Compound & Symmetry & Method & Intrinsic Seebeck coefficient along the direction of highest electrical conductivity at 300 K [μV/K] & S (undoped, third-best conducting axis, 300 K) [μV/K] \\
\hline
BiAsSe₃ & P2₁/m & HSE06 + SOC & -608 & -302 \\